Computed values

| Formula | System | Theory | Result |
|---|---|---|---|
| gaseous SnH(OMe)⁺ | doublet, cation of: hydrido(methoxo)tin | ωB97X-D3(BJ) | distance between the central Sn atom and a coordinating H atom 1.744 angstrom; Sn–O interatomic distance 1.893 angstrom; angle subtended at Sn by H and O 107 deg |
| gaseous SnH(NH2)2 | name: diamidohydridotin | ωB97X-D3(BJ) | distance between the central Sn atom and a coordinating H atom 1.732 angstrom; distance from the Sn centre to the nearest ligand N atom 2.032 angstrom; longest center-to-ligand Sn–N distance 2.038 angstrom; narrowest H–Sn–N angle 105 deg; widest H–Sn–N angle 108 deg; N-Sn-N bond angle 102 deg |
| gaseous SnH3(OSiMe3) | - | PBE0-D3(BJ) | d_Sn-H (central atom-ligand bond) 1.710 angstrom; d_Sn-O (central atom-ligand bond) 1.957 angstrom; IAO net atomic charge on the central tin atom 0.95 e; Bader charge of the central Sn atom 1.70 e |
| gaseous SnH2(C2H4) | - | PBE0-D3(BJ) | d_Sn-H (central atom-ligand bond) 1.764 angstrom; shortest Sn-C bond in the coordination sphere of the central atom 2.502 angstrom; max. Sn-C bond length (central atom to ligand) 2.699 angstrom; IAO net atomic charge on the central tin atom 0.23 e; Bader charge of the central Sn atom 0.81 e |
| gaseous SnH2Br | name: bromodihydridotin | ωB97X-D3(BJ) | distance between the central Sn atom and a coordinating H atom 1.715 angstrom; Sn–Br interatomic distance 2.470 angstrom; angle subtended at Sn by Br and H 106 deg; H-Sn-H bond angle 111 deg |
| gaseous SnH⁻ | triplet, anion of: tin monohydride | ωB97X-D3(BJ) | Sn–H interatomic distance 1.801 angstrom |
| gaseous SnH2(iPr)⁻ | singlet, anion of: dihydrido(isopropyl)tin | ωB97X-D3(BJ) | distance between the central Sn atom and a coordinating H atom 1.798 angstrom; distance between the central Sn atom and a coordinating C atom 2.238 angstrom; angle subtended at Sn by C and H 94 deg; H-Sn-H bond angle 93 deg |
| gaseous SnH2(NH3) | - | PBE0-D3(BJ) | d_Sn-H (central atom-ligand bond) 1.781 angstrom; d_Sn-N (central atom-ligand bond) 2.390 angstrom; IAO net atomic charge on the central tin atom 0.14 e; Bader charge of the central Sn atom 0.79 e |